Calculations on Ag2KS4V (space group I-42m) with HSE06 with spin-orbit coupling yield a ΔEg (smallest vertical gap minus band gap, HSE06 with SOC) of 0.00 eV and a HSE06 energy gap without minus with spin-orbit interaction of 0.00 eV.
Calculations on Li2BaGeSe4 (space group I-42m) with r²SCAN+rVV10 yield a density of 4.41 g/cm³, a formation energy ΔEcp relative to the most competing phases of -27 meV atom⁻¹ and a cohesive energy of 3.88 eV atom⁻¹. Measurements on it find a density of 4.431 g/cm³ (tetragonal, calculated from X-ray cell).
With r²SCAN+rVV10, we obtain for HfHgS3 (space group C2/m) a volume of 23.5 Å³ per atom.
With hybrid DFT (HSE06), we obtain for As3LiZn4 (space group Ibca) a theoretical VBM–CBM gap of 0.00 eV.
With r²SCAN+rVV10, we obtain for Cs2Hg3S4 (space group Ibam) a density of 6.33 g/cm³, a formation energy ΔEcp relative to the most competing phases of -40 meV atom⁻¹ and a cohesive energy of 2.54 eV atom⁻¹.
Calculations on AlB2Th2 (space group Immm) with the learned potential PET-MAD, at its own relaxed structure and not DFT's yield a mean atomic volume of the MLFF-optimized structure of 17.47 Å³ per atom, a formation energy from a machine learning potential at its own optimized geometries of -0.324 eV atom⁻¹ and an energy relative to competing phases from a machine-learning potential at its own optimized geometries of 178 meV atom⁻¹.
Calculations on AlO2Tl (space group I-42d) with DFT (r2SCAN) yield an optical dielectric constant of 4.87, a wavenumber of the lowest optical phonon at the Γ point of -70 cm^-1 and a max. Gamma-point phonon frequency (incl. LO/TO splitting) of 904 cm^-1.
With DFT (r2SCAN), we obtain for AgS7Sm3Sn (space group P63) an optical dielectric constant of 7.13, a wavenumber of the lowest optical phonon at the Γ point of 33 cm^-1, a max. Gamma-point phonon frequency (incl. LO/TO splitting) of 399 cm^-1 and an average frequency ω_avg of the polar lattice vibrations of 160 cm^-1.